DFT results

With hybrid DFT (HSE06), we obtain for Sr<sub>3</sub>Al<sub>2</sub>N<sub>4</sub> (strontium aluminum nitride) (Pnna) a calculated E<sub>g</sub> (direct) of 3.12 eV, a calculated electronic band gap E<sub>g</sub> with SOC included of 3.05 eV, a crystallographic density D<sub>x</sub> of 4.41 g cm⁻³ and an energy above the convex hull of competing phases of -29 meV per atom. Experimentally, Sr3Al2N4 (orthorhombic) has a density of 4.38 g/cm³ (single crystal, calculated from lattice parameters).

With r2SCAN+rVV10, we obtain for Ra<sub>5</sub>CrN<sub>5</sub> (radium chromium nitride) (C2/m) a BTE-calculated LTC along the a axis at room temperature using r2SCAN of 2.75 W m-1 K-1, a b-axis κ<sub>l</sub> at room temperature obtained by solving the BTE with the r²SCAN functional of 2.51 W m-1 K-1, a κ<sub>ph</sub> ∥ c (300 K, BTE, r2SCAN) of 1.18 W m-1 K-1, a phonon mean free path at 50% cumulative lattice thermal conductivity at room temperature (BTE, r2SCAN) of 57.0 nm, an isotope-pure κ<sub>ph</sub> at room temperature, averaged over directions (BTE, r2SCAN) of 2.14 W m-1 K-1 and a fractional four-phonon contribution to the inverse lifetime of heat-carrying phonons at room temperature from Boltzmann transport theory at the r2SCAN level of 4.9 %.